Computed values

With r²SCAN+rVV10, we obtain for the (110) surface plane of Cs4AuI3 (cesium gold iodide) in No. 229 (against: Si) a semilocal IP of 4.83 eV and an electron affinity at the semilocal level of 1.48 eV.
With DFT-r2SCAN, we obtain for the (111) surface plane of actinium(III) oxide (Ac2O3) in No. 206 a semilocal IP of 4.81 eV and an electron affinity at the semilocal level of 1.77 eV.
With r²SCAN+rVV10, we obtain for the (001) surface plane of Zn3WO6 (zinc tungsten oxide) in No. 121 a semilocal IP of 9.88 eV and an electron affinity at the semilocal level of 7.59 eV.
Calculations on an ordered Na0.25Li1.75ZnGeSe2S2(010) slab in No. 1 (against: water) with r²SCAN+rVV10 (remark: from the mean of two faces 0.6 eV apart) yield a semilocal IP of 5.69 eV and an electron affinity at the semilocal level of 3.35 eV.
Calculations on a Ti2HfBi2Na2O10(100) slab in No. 14 (against: CdTe) with r²SCAN+rVV10 yield a semilocal IP of 4.99 eV and an electron affinity at the semilocal level of 2.22 eV.
Calculations on the (02-21) surface of Rb6Na4Cu2BiSb3 in R-3m with r²SCAN+rVV10 yield a semilocal IP of 1.78 eV and an electron affinity at the semilocal level of 0.65 eV.
Calculations on a Pb2OIF(011) slab in No. 67 (atoms: as cut, against: water) with r²SCAN+rVV10 yield a semilocal IP of 5.54 eV and an electron affinity at the semilocal level of 3.05 eV.
Calculations on a HfCa2GeO6(001) slab in No. 14 (against: GaAs) with DFT-r2SCAN (remark: from the mean of two faces 1.8 eV apart; about 1.4 eV more on a face of like energy) yield a semilocal IP of 5.74 eV and an electron affinity at the semilocal level of 0.60 eV.
With r²SCAN+rVV10, we obtain for a NH4Rb4Mn2Cl9(001) slab in No. 119 (against: CdTe) a semilocal IP of 5.08 eV and an electron affinity at the semilocal level of 1.39 eV.
Calculations on the (210) surface plane of barium molybdate (BaMoO4) in No. 62 (against: GaAs) with r²SCAN+U (remark: the crystal distorts in a learned potential) yield a semilocal IP of 8.04 eV and an electron affinity at the semilocal level of 3.21 eV.
Calculations on a 2H-NbLiS2(0001) slab (against: TiO2) with r²SCAN+rVV10 yield a semilocal IP of 1.73 eV and an electron affinity at the semilocal level of 0.92 eV.
With r²SCAN+rVV10, we obtain for the (0001) surface plane of BiGaS3 (bismuth gallium sulfide) in No. 164 (remark: about 1.1 eV more on a face of like energy) a semilocal IP of 5.21 eV and an electron affinity at the semilocal level of 4.60 eV.
Calculations on the (001) surface plane of AuAlF8 (gold aluminum fluoride) in No. 2 (against: GaN) with r²SCAN+rVV10 yield a semilocal IP of 10.09 eV and an electron affinity at the semilocal level of 8.15 eV.
Calculations on the (210) surface plane of YHfTaO6 (yttrium hafnium tantalum oxide) in No. 33 (against: SiC) with DFT-r2SCAN (remark: about 0.8 eV more on a face of like energy) yield a semilocal IP of 6.70 eV and an electron affinity at the semilocal level of 1.77 eV.
Calculations on a WNb5Li6OF35(001) slab in No. 1 with r²SCAN+rVV10 (remark: from the mean of two unlike faces) yield a semilocal IP of 10.15 eV and an electron affinity at the semilocal level of 5.68 eV.
Calculations on a Ga8Zn3O3N8HF(010) slab in No. 31 with r²SCAN+rVV10 yield a semilocal IP of 8.04 eV and an electron affinity at the semilocal level of 6.45 eV.